Simulation summary

With r2SCAN+rVV10, we obtain for GaN (wurtzite), Sc content 16.7% of cation sites ((0001) film, 0% biaxial strain, one Ga40Sc8N48 SQS, single-domain) a clamped-ion piezoelectric constant e33 of -0.89 C/m², an ionic contribution to the piezoelectric coefficient e33 of 2.10 C/m² and a clamped-ion C33 of 408 GPa.
Calculations on polar orthorhombic (Pca21) HfO2 with Si on 6.25% of the cation sites ((001) film at -3% biaxial strain, one quasi-random Hf30Si2O64 cell, single domain, axis 1 the long one and 3 along the polarization as counted from fluorite) with r2SCAN+rVV10 (remark: functionals disagree widely) yield a clamped-ion piezoelectric constant e33 of 0.57 C/m² and an ionic contribution to the piezoelectric coefficient e33 of -0.54 C/m².
With r2SCAN+rVV10, we obtain for GaN (wurtzite), Lu content 25% of cation sites (0 GPa, Ga36Lu12N48 quasirandom supercell, single configuration, one polar domain) a clamped-ion piezoelectric constant e33 of -0.81 C/m², an ionic contribution to the piezoelectric coefficient e33 of 2.34 C/m² and a clamped-ion C33 of 377 GPa.
With r2SCAN+rVV10, we obtain for wurtzite AlN with B on 8.33% of the cation sites ((0001) film at +1% biaxial strain, one quasi-random Al44B4N48 cell, single domain) a clamped-ion piezoelectric constant e33 of -0.40 C/m², an ionic contribution to the piezoelectric coefficient e33 of 2.02 C/m² and a clamped-ion C33 of 474 GPa.
Calculations on ZrO2:Ge (Pca2₁, Ge on 6.25% of cation sites) (single-domain (001) epitaxial film at 0% in-plane biaxial strain, single Zr30Ge2O64 SQS, 1 ∥ long axis, 3 ∥ polarization defined relative to the fluorite phase) with r2SCAN+rVV10 yield a clamped-ion piezoelectric constant e33 of 0.59 C/m², an ionic contribution to the piezoelectric coefficient e33 of -2.47 C/m² and a clamped-ion C33 of 434 GPa.
With r2SCAN+rVV10, we obtain for polar orthorhombic (Pca21) Hf0.5Zr0.5O2 with Cr on 12.5% of the cation sites and compensating vacancies on 3.12% of the O sites (zero external stress, one Hf14Zr14Cr4O62 SQS supercell, one domain, index 1 for the long axis and 3 for the polar axis, pointing along P relative to fluorite) a clamped-ion piezoelectric constant e33 of 0.59 C/m², an ionic contribution to the piezoelectric coefficient e33 of -2.73 C/m² and a clamped-ion C33 of 432 GPa.
With r2SCAN+rVV10, we obtain for wurtzite AlN with Mg on 16.7% of the cation sites and Zr on 16.7% of the cation sites ((0001) film at 0% biaxial strain, one quasi-random Al32Mg8Zr8N48 cell, single domain) a clamped-ion piezoelectric constant e33 of -0.48 C/m², an ionic contribution to the piezoelectric coefficient e33 of 2.84 C/m² and a clamped-ion C33 of 388 GPa.
With r2SCAN+rVV10, we obtain for polar orthorhombic (Pca21) Hf0.5Zr0.5O2 with Lu on 6.25% of the cation sites and compensating vacancies on 1.56% of the O sites (single-domain (001) epitaxial film at 0% in-plane biaxial strain, single Hf15Zr15Lu2O63 SQS, 1 ∥ long axis, 3 ∥ polarization defined relative to the fluorite phase) a clamped-ion piezoelectric constant e33 of 0.60 C/m², an ionic contribution to the piezoelectric coefficient e33 of -1.94 C/m² and a clamped-ion C33 of 432 GPa.
With r2SCAN+rVV10, we obtain for Ca-Si co-doped wurtzite GaN with 16.7% Ca and 16.7% Si on the cation sites ((0001) film, -2% biaxial strain, one Ga32Ca8Si8N48 SQS, single-domain) (remark: functionals disagree widely) a clamped-ion piezoelectric constant e33 of -0.82 C/m² and an ionic contribution to the piezoelectric coefficient e33 of 1.20 C/m².
With r2SCAN+rVV10, we obtain for polar orthorhombic (Pca21) HfO2 with Ce on 6.25% of the cation sites ((111) film at +2% biaxial strain, one quasi-random Hf30Ce2O64 cell, single domain, axis 1 the long one and 3 along the polarization as counted from fluorite) a clamped-ion piezoelectric constant e33 of 0.61 C/m², an ionic contribution to the piezoelectric coefficient e33 of -2.07 C/m² and a clamped-ion C33 of 425 GPa.
Calculations on polar orthorhombic (Pca21) ZrO2 with Al on 6.25% of the cation sites and compensating vacancies on 1.56% of the O sites (zero external stress, one Zr30Al2O63 SQS supercell, one domain, index 1 for the long axis and 3 for the polar axis, pointing along P relative to fluorite) with r2SCAN+rVV10 (remark: functionals disagree widely) yield a clamped-ion piezoelectric constant e33 of 0.56 C/m² and an ionic contribution to the piezoelectric coefficient e33 of -1.97 C/m².
Calculations on ZnO (wurtzite), Mg content 33.3% of cation sites (0 GPa, Zn32Mg16O48 quasirandom supercell, single configuration, one polar domain) with r2SCAN+rVV10 yield a clamped-ion piezoelectric constant e33 of -0.49 C/m², an ionic contribution to the piezoelectric coefficient e33 of 1.94 C/m² and a clamped-ion C33 of 294 GPa.